ωB97M-V/SMD//B3LYP-D4 predicts that Si(OH)₃-Ge(SiH₃)₃ in water (before any attack on the bond shown by the dash) has a Wiberg bond order between the central Si and the leaving Ge of 0.87, an IAO partial charge of the central Si of 1.62 e, a charge of the departing Ge atom in the intrinsic atomic orbital basis of -0.40 e, a HOMO energy level (E_HOMO) of -9.529 eV and a LUMO energy level (E_LUMO, potentially a diffuse state) of 0.703 eV.